Crystal, Symmetry, System, Method, Remark, Work function [eV]
rhombohedral TaRu3, "R-3m, no. 166", "(0001) surface, 15.4 Å thick layer", r²SCAN, -, 4.6
monoclinic Au6Ag2Zn3, "C2/m, no. 12", "(001) surface, 10.3 Å thick layer", rVV10+SOC, -, 4.8
Nb2Au, -, "(100) slab, thickness ~8 Å, W replacing the outermost Nb atoms", HSE06, -, 4.2
TiRh8, -, "(110) slab, approximately 11 Å thick, {100} in cubic notation, with palladium replacing the outermost rhodium", BLYP, -, 4.5
monoclinic CoAl2Si2, "C2/m, no. 12", "(010) surface, 5.5 Å thick layer", HISS, -, 4.9
rhombohedral CaAu2Al, "R-3m, no. 166", "(11-20) surface, 4.5 Å thick layer", r²SCAN, -, 3.0
NbWS2Te2, -, "neutral W vacancy defect in a sheet, calculated in a cell of 36 atoms", r2SCAN+SOC, doubtful, 5.1
SrAu2Ga2Sn, -, "(11-20) slab, thickness ~9 Å, Cu replacing the outermost Au atoms", PBEsol, -, 3.7
TiTaW, P3m1, "(11-20) surface, 9.0 Å film", PBEsol, -, 4.7
Ti6C2N, P42/mnm, "(101) surface, 8.7 Å film", PBEsol, -, 3.4
orthorhombic ScNiP, "Pnma, no. 62", "(001) surface, 10.5 Å thick layer", r²SCAN, -, 2.9
trigonal La3GeS2, "P-3m1, no. 164", "(11-20) surface, 4.2 Å thick layer", r2SCAN+SOC, -, 2.5
trigonal BaSc2S3, "P-3m1, no. 164", "(11-20) surface, 7.6 Å thick layer", HSE06, -, 2.1
hexagonal Y3Pd2Ga3Ge, "P-62m, no. 189", "(10-10) surface, 19.1 Å thick layer", PBEsol, -, 3.3
rhombohedral Y2BiTe, "R-3m, no. 166", "(11-20) surface, 8.7 Å thick layer", HSE06, -, 3.3
HfFe2Ge, Fm-3m, "(110) surface, 4.2 Å film", r²SCAN, doubtful, 3.8
trigonal SrCaAu2Ga2, "P-3m1, no. 164", "(11-20) surface, 4.6 Å thick layer", HSE06, -, 3.3
tetragonal Fe8Ga, "I4/mmm, no. 139", "(110) surface, 11.9 Å thick layer", BEEF-vdW, -, 4.9
Ag2TcBr6, -, "Mg-for-Ag substitution in a sheet, substituted fraction x = 1/8", MS-B86bl, -, 5.7
orthorhombic V2TiMoO8, "Immm, no. 71", "(010) surface, 9.8 Å thick layer", LDA, doubtful, 5.1
La4CoTe2, I4/mmm, "(100) surface, 9.7 Å film", r2SCAN+rVV10, -, 2.7
orthorhombic YNiAl3, "Pnma, no. 62", "(010) surface, 4.0 Å thick layer", LDA, -, 3.9
cubic TiMo2Al, "F-43m, no. 216", "(110) surface, 11.0 Å thick layer", r2SCAN+rVV10, -, 4.6
Ag6Al, -, "(101) slab, thickness ≈ 9 Å, indexed as {771} in the underlying cubic cell", HISS, -, 4.1